Computed values

DD-PBE0 on HSE06 geometries gives a nearest-neighbor Mg_B–Mg_B pair in BN in F-43m (charge 0, spin 1, about C2v symmetry, nucleus: B with 4 N at 1.47 to 1.59 Å, 1.47 Å from the atom with the most spin, mean of 2 alike) (remark: probably depends on the cell's size) an isotropic ¹¹B hyperfine coupling constant of -9.77 MHz, a ¹¹B anisotropic hyperfine constant b (A∥ = a + 2b) of 1.17 MHz and a local spin population from Voronoi analysis of -0.006 electrons.